Simulation summary

When HfAuAl in P$\bar{6}$m2 is calculated with HSE06 (remark: doubtful: it includes the strain energy of another functional's geometry), the E$_{form}$ is -0.6 eV/atom. We ran r²SCAN on Ge substituting for Si (site 1 of 2) in NbTi2Si2C5 in P3m1 (1 in 8) and found that its density of states within about 0.4 eV of the Fermi energy is 0.306 states/eV per atom. We ran PET-OMAD-S (machine-learned potential) on MgPd$_{2}$ in Pnma and found that its E$_{form}$ is -0.6 eV/atom. When the (110) face of La$_{2}$Sb in Pnma (8.1 Å film) is calculated with PBEsol, the surface energy γ is 0.9 J m⁻². When Sn$_{\mathrm{Lu}}$ in Lu$_{2}$Si$_{2}$O$_{7}$ in C2/m (1 in 6) is calculated with r²SCAN+D3(BJ), the substitutional energy is 7.2 eV. We ran optPBE-vdW on Li$_{3}$LaAu$_{4}$ in C2/m and found that its theoretical band gap E$_{g}$ is 0.0 eV. We ran HSE06 on AgZnPSO3 in P1 and found that its mean atomic volume is 16 Å3/atom. We ran PBEsol on V3Mn2Al2 in R-3m and found that its magnetic moment is 0.1 μ_B/atom.